formula, case, method, remark, result
short-circuited NiAl/KNbO3/NiAl (001) heterostructure with Ni-terminated NiAl and with KNbO3 in the tetragonal P4mm phase, "17 cation planes thick, ending in NbO2, CsCl-type NiAl strained to fit the film, abrupt single-domain model, at the interface that the polarization points away from", r²SCAN+rVV10, not checked against measurements, areal density of contacts from the film's O to the electrode's Ni 12.7 per nm²; shortest length of contacts from the film's O to the electrode's Ni 1.92 Å; mean length of contacts from the film's O to the electrode's Ni 1.92 Å; areal density of contacts from the film's Nb to the electrode's Ni 25.4 per nm²; shortest length of contacts from the film's Nb to the electrode's Ni 2.82 Å; mean length of contacts from the film's Nb to the electrode's Ni 2.82 Å
short-circuited LaNiO3/PbZr0.5Ti0.5O3/LaNiO3 (001) capacitor with a tetragonal P4mm film and NiO2-terminated electrodes, "17 cation planes thick, ending in PbO, ordered alloy, cubic perovskite LaNiO3 strained to fit the film, abrupt single-domain model, at the interface that the polarization points away from", r²SCAN+rVV10, not checked against measurements; the electrode is strained by up to 5.1%, areal density of contacts from the film's O to the electrode's Ni 6.3 per nm²; shortest length of contacts from the film's O to the electrode's Ni 1.75 Å; mean length of contacts from the film's O to the electrode's Ni 1.77 Å; areal density of contacts from the film's Pb to the electrode's La 6.3 per nm²; shortest length of contacts from the film's Pb to the electrode's La 3.84 Å; mean length of contacts from the film's Pb to the electrode's La 3.84 Å